Simulation summary

Compound	Space group	Functional	Calculated energy band gap [eV]
Th3Co2IrBe3	P-62m	r2SCAN	0.00
BaNaSeF	P4/nmm	r2SCAN+rVV10	3.47